Formula; Symmetry; System; Functional; Remark; Energy relative to the unstrained structure [meV per atom]; Mean biaxial stress (tension positive) [GPa]
ZrO2; P42/nmc; -1.5% biaxial strain in the (100) plane; rigid-ion Morse (force field); doubtful; 8.938; -8.942